[r2SCAN+rVV10] antipolar orthorhombic (Pbca) HfO2 with Si on 6.25% of the cation sites, clamped to the polar phase's (111) plane at -3% biaxial strain, in its own lowest orientation, one quasi-random Hf30Si2O64 cell: effective coordination number (ECN) of Si = 4.8, mean Si bond length = 1.768 angstrom, effective coordination number (ECN) of Hf = 6.7, mean Hf bond length = 2.111 angstrom, effective coordination number (ECN) of O = 3.2, mean O bond length = 2.070 angstrom